1. Ru₄TaHf₃ (P4/mmm, no. 123), Sc substitutional on Hf (Sc_Hf) (site 2 of 2), 1 out of 12: DFT-r2SCAN lattice constant a 3.206 Å, lattice constant c 12.85 Å, mean distance from the doped site to its 8 nearest neighbours 2.801 Å, change in volume per atom -0.208 %
2. ordered In₀.₆₂₅Al₀.₃₇₅N (Pm, no. 6), C substitutional on N (C_N) (site 1 of 6), 1 out of 16: DFT-r2SCAN lattice constant a 5.426 Å, lattice constant b 6.709 Å, lattice constant c 5.930 Å, mean distance from the doped site to its 4 nearest neighbours 2.134 Å, change in volume per atom 0.579 %